Simulation summary

SnPb2Se2Te (#156) (at 1.5 GPa) was studied in PBE (remark: doubtful: the gap is so narrow that the bands may be inverted), where its average electron effective mass equals 0.11 m_0. double perovskite Cs2CuBiCl6 (Fm-3m) was studied in PBE+D3, where its average electron effective mass equals 0.38 m_0. Within PBEsol, perovskite RbMnF3 (Pm-3m) (-4.5% biaxial strain in the (001) plane, other dimensions held) is found to have an average electron effective mass of 0.46 m_0. Within mBJ, ZrTiO4 (P-4m2) (at 4 GPa) (remark: doubtful) is found to have an average electron effective mass of 1.50 m_0. TeBr2 (P42/mnm) (at 2 GPa) was studied in LDA, where its average electron effective mass equals 0.32 m_0. Within r2SCAN, an ultrathin sheet of gallium(II) telluride (+2% biaxial strain in its plane) (remark: doubtful) is found to have an average electron effective mass of 0.28 m_0. Within PBEsol, Pb3ZrHf2O9 (P4/mmm) (remark: doubtful) is found to have an average electron effective mass of 0.26 m_0. Within PBEsol, silicon dioxide (#40) is found to have an average electron effective mass of 0.56 m_0. As measured, SiO2 (amorphous) has an electron mass of 0.5 m_e (film, tunnelling effective mass, thermally grown thin oxide, Fowler-Nordheim tunnelling). Pt3AlAgO8 (#160) (-2% biaxial strain in the (0001) plane) was studied in PBEsol, where its average electron effective mass equals 0.96 m_0. GaTlTeSe (#40) was studied in PBE (remark: doubtful: the gap is so narrow that the bands may be inverted), where its average electron effective mass equals 0.40 m_0. Au2AgLiBr8 (#2) was studied in LDA (remark: doubtful: the gap is so narrow that the bands may be inverted), where its average electron effective mass equals 0.95 m_0. Zr3Si3N8 (R3) was studied in PBEsol, where its average electron effective mass equals 1.04 m_0. Ga2Al2AsSb3 (R3m) was studied in mBJ, where its average electron effective mass equals 0.17 m_0. Within LDA, ordered Mg0.25Zn0.75S0.25Se0.75 (#6) (-1% biaxial strain in the (001) plane) is found to have an average electron effective mass of 0.13 m_0. ordered AlAs0.5Sb0.5 (#160) was studied in r²SCAN+rVV10, where its average electron effective mass equals 0.13 m_0. An ultrathin sheet of SnSSe (-1.2% uniaxial strain along a shortest lattice vector) was studied in r2SCAN, where its average electron effective mass equals 0.34 m_0. Within PBEsol, tantala (#25) (+1.2% biaxial strain in the (001) plane) is found to have an average electron effective mass of 0.55 m_0. ZnSnS2 (#160) was studied in GLLB-SC, where its average electron effective mass equals 0.53 m_0. ordered ScIn0.5Ga0.5S3 (#8) (-1% biaxial strain in the (001) plane) was studied in PBEsol (remark: doubtful), where its average electron effective mass equals 0.55 m_0. Zn3Cd3MgO7 (#8) (-0.8% uniaxial strain along [001]) was studied in revPBE+D3, where its average electron effective mass equals 0.13 m_0. cesium silver bismuth chloride double perovskite was studied in PBE, where its average electron effective mass equals 0.37 m_0. Within PBEsol, CaFe2O4-type Co2CaO4 is found to have an average electron effective mass of 1.48 m_0. LiNbO3 (C2/m) (+1.6% uniaxial strain along [010], other dimensions held) was studied in LDA, where its average electron effective mass equals 1.28 m_0. Within PBEsol+D3, Cs2Mg2SbBi (P4mm) is found to have an average electron effective mass of 0.29 m_0. AlGa3In2N6 (#8) was studied in LDA, where its average electron effective mass equals 0.13 m_0. Ba8Sb4OH2 (#139) (+2.4% biaxial strain in the (001) plane) was studied in PBEsol, where its average electron effective mass equals 0.18 m_0. Zn2MgS2Se (#44) was studied in PBEsol, where its average electron effective mass equals 0.17 m_0. h-boron nitride (at 4.5 GPa) was studied in GFN1-xTB (tight binding), where its average electron effective mass equals 0.49 m_0. Within LDA, ordered Mg0.4Zn0.6O (#160) (at 1.5 GPa) is found to have an average electron effective mass of 0.24 m_0. Within LDA+U, ZrSi2GeO8 (P-1) is found to have an average electron effective mass of 0.58 m_0. Within r2SCAN, BaPbSn2O6 (Amm2) (-1% biaxial strain in the (001) plane) is found to have an average electron effective mass of 0.26 m_0. Within r2SCAN, AlLuGa2O6 (#146) (+2% uniaxial strain along [0001], other dimensions held) is found to have an average electron effective mass of 0.32 m_0.